With DFT-LDA, we obtain for the (010) surface of SiGe (space group Cm) (3.9 Å film, hydrogen-capped) an ionization potential of 5.00 eV.
Calculations on a (112̄0) slab of barium metatantalate (BaTa₂O₆) (space group No. 162) (8.0 Å film) with r2SCAN meta-GGA yield an ionization potential of 7.70 eV.
Calculations on an ultrathin sheet of Al₂Se₅ (space group No. 12) (1 layer) with N12-SX yield an ionization potential of 5.84 eV.
Calculations on a (010) film of Ag2AlF5 (about 14 Å thick (on the ordered crystal's own axes), with Br for the outermost F) with r2SCAN meta-GGA yield an ionization potential of 6.78 eV.
With DFT (PBEsol), we obtain for the (001) surface of H2InPO5 (space group P-1) (13.0 Å film) an ionization potential of 7.38 eV.
With HSE06 hybrid DFT, we obtain for a (010) slab of Pb₄SnS₃Se₂ (space group No. 8) (8.4 Å film) an ionization potential of 4.87 eV.
Calculations on a (010) slab of Pb₃SSe₂ (space group No. 11) (4.3 Å film) with TASK yield an ionization potential of 4.89 eV.
Calculations on an ultrathin sheet of NiTa₂F₁₂ (space group No. 2) (2 layers) with HSE06 hybrid DFT yield an ionization potential of 10.32 eV.
Calculations on a (0001) slab of cadmium oxide (CdO) (space group No. 176) (5.6 Å film) with vdW-DF2 yield an ionization potential of 6.08 eV.
With r2SCAN+D3(BJ), we obtain for a sheet of BiTeCl (space group P63mc) (2 layers) (remark: doubtful) an ionization potential of 5.26 eV.
Calculations on a (001) slab of InGa₂AlSe₆ (space group No. 15) (6.5 Å film) with HSE06 hybrid DFT yield an ionization potential of 6.52 eV.
Calculations on a (010) slab of SrInClBr₂ (space group No. 11) (9.4 Å film) with HSE12+SOC yield an ionization potential of 6.44 eV.